First-principles data

r2SCAN predicts that single-layer CuInP₂S₆ with the CuInP₂S₆ structure (in a form with the mobile ion in the middle plane, moved towards the other metal, on the polar form's lattice) (remark: not checked against measurements) has an energy relative to the polar form of 266.37 meV per 10-atom cell.